Simulation summary

| crystal | symmetry | theory | remark | result |
|---|---|---|---|---|
| Ba2Y2Mn4O11 | Cmmm | r²SCAN+U | - | volume per atom 12.3 Å^3/atom |
| C12H15NO4S | P-1 | r²SCAN+rVV10 | - | modulus of the sulfur nuclear quadrupole coupling e²Qq/h 9.12 MHz; highest nuclear quadrupole resonance frequency of sulfur 4.59 MHz |
| Y4IrAl12 | Im-3m | DFT (r2SCAN) | - | ε′(633 nm) 2.8; imaginary relative permittivity (2nk) at 633 nm 25 |
| IrCu2Zn | P4/mmm | DFT (r2SCAN) | - | L* (CIELAB colour) 81; CIELAB a* 2; CIE 1976 b* coordinate 5; chroma in the CIE L*a*b* colour space 5 |
| Ag2Zn3 | C2/m | DFT (r2SCAN) | metallic, and in good metals electrons carry most of the heat | ratio of bulk to shear moduli (K/G) 3.95; speed of longitudinal sound waves 3.94 km s⁻¹; S-wave velocity V_S 1.71 km s⁻¹; mean acoustic wave velocity 1.93 km s⁻¹; θ_D 232 K; minimum lattice thermal conductivity κ_min 0.67 W/m-K |
| Eu3Rh8B6 | Fmmm | DFT (r2SCAN) | - | ε_2^inter(3 eV) 12; ε_2^inter(5 eV) 7.4 |
| KSrIrH6 | F-43m | DFT (r2SCAN) | - | calculated direct gap E_g^dir 3.58 eV; bandgap calculated with spin–orbit coupling (SOC) 3.21 eV |
| Ta6NbW | Cmmm | DFT (r2SCAN) | metallic, and in good metals electrons carry most of the heat | ratio of bulk to shear moduli (K/G) 3.21; speed of longitudinal sound waves 4.32 km s⁻¹; S-wave velocity V_S 2.03 km s⁻¹; mean acoustic wave velocity 2.28 km s⁻¹; θ_D 260 K; minimum lattice thermal conductivity κ_min 0.69 W/m-K |
| Tl4Mg3MnF12 | Im-3m | r²SCAN+U | - | opposite-spin valence band edge below the VBM 0.47 eV; opposite-spin conduction band edge above the CBM 0.19 eV |
| Ti3VS6 | R-3 | DFT (r2SCAN) | - | elastic constant C15 -2.1 GPa |
| MgCdS2 | P1 | DFT (r2SCAN) | - | average Bader volume per Mg atom 6.4 Å3; average Bader volume per Cd atom 19.9 Å3; average Bader volume per S atom 33.5 Å3 |
| YZnF6 | Fm-3m | DFT (r2SCAN) | - | saturation magnetisation μ_0M_s 0.086 T; Fermi-level spin polarization -100 % |
| Fe5Co3 | I4/mmm | DFT (r2SCAN) | - | Fe 3d contribution to N(E_F) in states per eV per Fe atom 0.16; Co 3d contribution to N(E_F) in states per eV per Co atom 0.15 |
| Sc4Pt2CuZn | R-3m | DFT (r2SCAN) | - | enthalpy of formation -0.86 eV per atom |
| Tl3O4 | Fd-3m | DFT (r2SCAN) | - | ε_2^inter(0.5 eV) 0.80; ε_2^inter(0.75 eV) 0.13; ε_2^inter(1 eV) 0.37; ε_2^inter(1.25 eV) 3.9; ε_2^inter(1.5 eV) 3.3; ε_2^inter(2 eV) 0.80 |
| Ba3Ag2Ga4 | C2/m | DFT (r2SCAN) | - | total magnetic moment per atom 0.00 Bohr magnetons per atom |
| HfPd8Sb2 | Immm | DFT (r2SCAN) | - | occupation n_5p per Sb atom 3.3; barycentre of the filled part of the Sb 5p band referenced to the Fermi energy -4.46 eV |
| NaZnAsO4·2H2O | P-1 | DFT (r2SCAN) | - | energy spacing of the two uppermost valence bands 0.00 eV |
| GeSCl2 | Pnna | r²SCAN+rVV10 shifted to the HSE06 gap | - | real part of the refractive index for E ∥ a at 589 nm 1.97; refractive index along the b axis at 589 nm 1.96; refractive index at 589 nm for light polarized along c 1.92 |
| La3NiGe3 | C2/m | DFT (r2SCAN) | - | mean Bader charge on lanthanum atoms 1.31 e; mean Bader charge on nickel atoms -0.59 e; mean Bader charge on germanium atoms -1.11 e |
| beta-NbH | - | DFT (r2SCAN) | - | optical absorption per unit volume of a small spherical particle in water between 400 and 700 nm 14 μm²/μm³; optical absorption per unit volume of a small spherical particle in water between 700 and 1350 nm 5.2 μm²/μm³ |
| C7H3N4I | P21 | r²SCAN+rVV10 | - | occupation n_5p per I atom 4.8; DOS-weighted average of E − E_VBM over occupied I 5p states -1.82 eV |
| Zn4InSn | F-43m | DFT (r2SCAN) | - | electric field gradient (EFG) V_zz at zinc nuclei -2.79 ×10²¹ V/m²; (V_xx − V_yy)/V_zz at the Zn site 0.00; modulus of the zinc nuclear quadrupole coupling e²Qq/h 8.24 MHz; highest nuclear quadrupole resonance frequency of zinc 2.47 MHz; electric field gradient (EFG) V_zz at indium nuclei 0.00 ×10²¹ V/m²; electric field gradient (EFG) V_zz at tin nuclei 0.00 ×10²¹ V/m² |
| Co2Mn3Cr(PO4)6 | P1 | r²SCAN+U shifted to the HSE06 gap | - | calculated absorption edge offset above E_g 0.19 eV; photon energy at which the direct absorption coefficient reaches 10 μm⁻¹ 2.61 eV; 589 nm absorption coefficient due to k-conserving transitions 0.00 per μm; ideal solar conversion efficiency of a 0.5 micron thick PV cell without phonon-assisted absorption 16.0 % |
| BaAgPuSe3 | Cmcm | r²SCAN+rVV10 | - | opposite-spin valence band edge below the VBM 1.04 eV; opposite-spin conduction band edge above the CBM 0.78 eV |
| Na3ScSb2Te6 | C2/m | r²SCAN+rVV10 | - | calculated electronic band gap 1.29 eV |
| Pt2VS6 | P-1 | r²SCAN+rVV10 | - | absolute value of the spin moment μ_S at the V site (SOC included) 1.03 μ_B; total spin moment (SOC included) 1.00 μB per formula unit |
| HfZr2Fe9 | R-3m | DFT (r2SCAN) | - | elastic constant C11 280 GPa; elastic constant C12 95.2 GPa; elastic constant C13 90.9 GPa; elastic constant C33 290 GPa; elastic constant C44 77.3 GPa; elastic constant C14 8.8 GPa |
| C13H9IN2O2 | P-1 | r²SCAN+rVV10 | - | E_above_hull 405 meV/atom; cohesive energy per atom 5.09 eV per atom; calculated density 1.96 g/cm3; energy of formation including the spin-orbit interaction 0.026 eV per atom |
| SrCaAgAu | F-43m | DFT (r2SCAN) | - | volume per atom 26.3 Å^3/atom |
| NiMnO2F2 | P2/c | r²SCAN+U shifted to the HSE06 gap | - | refractive index extrapolated to infinite wavelength 2.09; high-frequency dielectric constant 4.37; RI at 589 nm 2.18; optical anisotropy Δn in the long-wavelength limit 0.205; birefringence at 589 nm 0.248; V_d 16 |
| Sc5Ni2Ir | I4/mcm | DFT (r2SCAN) | - | electronic DOS at the Fermi energy 0.93 per eV per atom |